DFT results

Ga2AlP2As (space group Cm) | r2SCAN meta-GGA (remark: doubtful) | electron band mass 0.37 m₀
MgMn2O8 (space group P-3m1) | r2SCAN+D3(BJ) (remark: doubtful) | electron band mass 3.09 m₀
HgCd4SSe4 (space group R3m, no. 160) | r2SCAN+rVV10 | electron band mass 0.06 m₀
Be3Hg2ZnTe6 (space group P3m1, no. 156) | HSE06 hybrid DFT | electron band mass 0.14 m₀
PdTeO4 (space group C2/c, no. 15) | EV93 | electron band mass 2.44 m₀
RbKCa2Sb2 (space group P4mm) | DFT (PBEsol) | electron band mass 0.64 m₀
LiAgTa2S6 (space group R3, no. 146) | r2SCAN meta-GGA | electron band mass 0.52 m₀
Sc2Hf2O5Se2 (space group I4/mmm, no. 139) | r2SCAN meta-GGA | electron band mass 0.63 m₀
half-Heusler TiIrSb | r2SCAN meta-GGA | electron band mass 0.66 m₀
Hg2Cd2Se2TeS (space group P1, no. 1) | HSE06 hybrid DFT | electron band mass 0.06 m₀
CsPbBiI6 (space group P312) | r2SCAN meta-GGA | electron band mass 0.70 m₀
Al2S2Se (space group Imm2) | PBEsol+D3(BJ) | electron band mass 0.40 m₀
GaAl3P3Sb (space group Amm2) | HSE06 hybrid DFT | electron band mass 0.30 m₀
MgCa4O5 (space group I4/m, no. 87) | N12 (remark: doubtful) | electron band mass 0.63 m₀
YCuTe2 (space group P-3m1, no. 164) | r2SCAN meta-GGA | electron band mass 0.40 m₀
NaTlSeS2 (space group Cc, no. 9) | r2SCAN meta-GGA | electron band mass 0.39 m₀
LiAlSe2 (lithium aluminum diselenide) (space group R-3m, no. 166) | SCAN | electron band mass 0.41 m₀
Fr3AtI2Br3Cl3 (space group Cm, no. 8) | r2SCAN+D3(BJ)-ATM | electron band mass 0.86 m₀
KLi2SbS4 (space group I-42m, no. 121) | r2SCAN meta-GGA | electron band mass 0.71 m₀
Ir4SeS3F4 (space group R3m, no. 160) | r2SCAN+D3(BJ) | electron band mass 1.63 m₀
Pb2ZnO3 (space group Immm) | r2SCAN+rVV10 | electron band mass 0.22 m₀
FrCs5H2F4 (space group C2/m, no. 12) | r2SCAN+D3(BJ)-ATM | electron band mass 0.48 m₀
Ba3OTe2 (space group P-3m1, no. 164) | WC | electron band mass 0.40 m₀
BeZn4S5 (space group I-4m2) | HSE06 hybrid DFT | electron band mass 0.23 m₀